DFT results

Rb2NaMnF6 (I4/mmm, #139)
functional: r2SCAN+U
electron mass (in the ab plane): 3.6 m_e

RbAl2F7 (P2/m, #10)
functional: r2SCAN
electron mass (at 2° from [101]): 0.53 m_e
electron mass (along b): 0.56 m_e
electron mass (at 11° from [10−1]): 0.58 m_e

C14H16MnN2O6 (P21/c, #14)
functional: r2SCAN+rVV10
electron mass (along b): 3.5 m_e
electron mass (at 10° from a): 3.8 m_e
electron mass (at 10° from the normal to the ab plane): 6.3 m_e

SrSeO3 (strontium selenite) (P21/m, #11)
functional: r2SCAN
electron mass (at 5° from the normal to the bc plane): 1.1 m_e
electron mass (along b): 1.7 m_e
electron mass (at 5° from c): 3.7 m_e

SrY2PtO5 (P4/mbm, #127)
functional: r2SCAN
electron mass (in the ab plane): 2.5 m_e
electron mass (along c): 2.6 m_e

Dy3NiAlS7 (P63, #173)
functional: r2SCAN
electron mass (in the ab plane): 6.9 m_e
electron mass (along c): 4.8 m_e

KCuFe2Cl8 (P-3, #147)
functional: r2SCAN+U+rVV10
electron mass (in the ab plane): 12 m_e

C15H14O2 (P-1, #2)
functional: r2SCAN+rVV10
electron mass (at 4° from a): 2.2 m_e
electron mass (at 5° from the normal to the ac plane): 4.4 m_e